Computed values

- Al in place of one Si atom 0.7 Å below the Si/Ti-terminated TiSi(210) surface, axes b < c < a: rev-vdW-DF2 height h of Al above the top atoms of the bare surface -0.53 angstrom, distance of Al from the ideal lattice position 0.14 angstrom, closest aluminum–silicon contact distance 2.42 angstrom, closest aluminum–titanium contact distance 2.57 angstrom, Bader effective charge of Al 0.16 e, largest shift in a host atom's position 0.09 angstrom
- Al in place of one Si atom in the top plane of the Mo/Si-terminated tetragonal MoSi2(110) surface: rev-vdW-DF2 height h of Al above the top atoms of the bare surface 0.13 angstrom, distance of Al from the ideal lattice position 0.13 angstrom, closest aluminum–silicon contact distance 2.54 angstrom, closest aluminum–molybdenum contact distance 2.71 angstrom, Bader effective charge of Al 1.49 e, largest shift in a host atom's position 0.08 angstrom